Crystal & System & Method & Remark & Log10 of the uptake rate on Pt(111) over that on SiO2 (250 °C) & Log10 of the uptake rate on Pt(111) over that on SiO2 (350 °C) \\
\hline
pristine Pt(111) compared to a-SiO2 with a surface OH density of 4.1 per nm² & initial uptake of bis(2,4-dimethylpentadienyl)ruthenium with no inhibitor, gas-phase precursor at a pressure of 10 Pa & transition-state theory on optB88-vdW//r2SCAN+rVV10 (no better than guessing on published processes) & r2SCAN+rVV10 missed its lab check on sticking probabilities; first steps on ideal surfaces, not a film's selectivity; one patch of a glass that a learned potential made; the slab has a lower form; this approach missed its lab check on selectivity; uptake on Pt(111) may be too high; uptake on SiO2 is rough & 4.6 & 4.3 \\